At the HSE06 level, monoclinic Cs4PbSn3 in Cc shows a theoretical E_gap of 1.38 eV. At the HSE06 level, rhombohedral LiLaTe2 in R-3m shows a theoretical E_gap of 1.68 eV. At the r2SCAN level, dreyerite (bismuth vanadate) shows a theoretical E_gap of 2.87 eV. According to r2SCAN+U+rVV10, tetragonal CrZrF6 in I4/mmm has a theoretical E_gap of 1.73 eV.